First-principles data

formula  system  functional  remark  result
melt-quenched amorphous InGaZnO4 (quench rate 3 K/ps)  O atom (bonded to 1 In, 1 Ga and 2 Zn; 3.37 Å from the defect) at an O vacancy (charge 0; the missing O was bonded to 1 In, 1 Ga and 2 Zn; nearest metals Zn at 1.7 Å, Ga at 1.8 Å, Zn at 2.3 Å, In at 2.4 Å and Zn at 2.9 Å)  HSE06 on r²SCAN geometries  such values missed their lab check; a learned potential made the glass  ¹⁷O quadrupole coupling C_Q (eQV_zz/h) 1.91 MHz
amorphous In-Ga-Zn oxide (In:Ga:Zn = 2:1:1)  O atom (bonded to 2 In and 1 Ga; 3.38 Å from the defect) at interstitial H (charge -1; as H on metal; nearest metals In at 1.9 Å, In at 1.9 Å, In at 2.9 Å, Zn at 3.3 Å and Ga at 3.4 Å)  LAK on r²SCAN geometries  such values missed their lab check; a learned potential made the glass; usually not the lowest form at this charge  ¹⁷O quadrupole coupling C_Q (eQV_zz/h) 2.91 MHz
amorphous 10:1:1 indium-gallium-zinc oxide  O atom (bonded to 4 In; 2.63 Å from the defect) at an O vacancy holding two H (charge 0; as two H on metals; the missing O was bonded to 4 In; nearest metals In at 2.1 Å, In at 2.2 Å, In at 2.3 Å, In at 2.3 Å and In at 3.4 Å)  DFT (r2SCAN)  such values missed their lab check; a learned potential made the glass  ¹⁷O quadrupole coupling C_Q (eQV_zz/h) -1.13 MHz; η (EFG) 0.60
amorphous 3:1:2 indium-gallium-zinc oxide  O atom (bonded to 2 In and 1 Zn; to 3 In and 1 Zn without the defect; 3.31 Å from the defect) at an O vacancy holding two H (charge +2; as one H on metal and a hydroxyl; the missing O was bonded to 1 In, 1 Ga and 2 Zn; nearest metals Zn at 1.7 Å, Ga at 2.0 Å, Zn at 2.1 Å, In at 3.0 Å and Ga at 3.4 Å)  LAK on r²SCAN geometries  such values missed their lab check; a learned potential made the glass; includes a lasting rearrangement of the glass  ¹⁷O quadrupole coupling C_Q (eQV_zz/h) 3.68 MHz
amorphous 4:1:1 indium-gallium-zinc oxide  O atom (bonded to 2 In and 1 Zn at 1.92 to 2.06 Å), defect-free, quenched sample 2  HSE06 on r²SCAN geometries  such values missed their lab check; a learned potential made the glass  ¹⁷O quadrupole coupling C_Q (eQV_zz/h) 4.80 MHz
amorphous In-Ga-Zn oxide (In:Ga:Zn = 1:2:1)  O atom (bonded to 2 Ga and 1 Zn; 3.94 Å from the defect) at an O vacancy holding one H (charge +1; as H on metal; the missing O was bonded to 1 In, 1 Ga and 1 Zn; nearest metals Ga at 1.7 Å, Zn at 1.9 Å, In at 2.9 Å, Zn at 3.5 Å and Ga at 3.5 Å)  DFT (r2SCAN)  such values missed their lab check; a learned potential made the glass; includes a lasting rearrangement of the glass  ¹⁷O quadrupole coupling C_Q (eQV_zz/h) 4.40 MHz; η (EFG) 0.30